tetragonal Pd3Se2S (P4_2/mbc) by r2SCAN -> number of 4d electrons per palladium atom in filled states 9.0, occupied Pd 4d band center relative to the valence band maximum -2.33 eV, number of 4p electrons per selenium atom in filled states 4.3, occupied Se 4p band center relative to the valence band maximum -3.31 eV, number of 3p electrons per sulfur atom in filled states 4.4, occupied S 3p band center relative to the valence band maximum -3.64 eV